Simulation summary

Ce₂Ir₃Ge₅ in Ibam was studied in r²SCAN, where its Ir–Ge nearest-neighbor distance equals 2.41 angstrom and its Ce–Ge nearest-neighbor distance equals 3.00 angstrom.

CdAlI₄ in P1̄ was studied in r²SCAN+rVV10, where its Al–I nearest-neighbor distance equals 2.49 angstrom and its Cd–Cd nearest-neighbor distance equals 2.67 angstrom.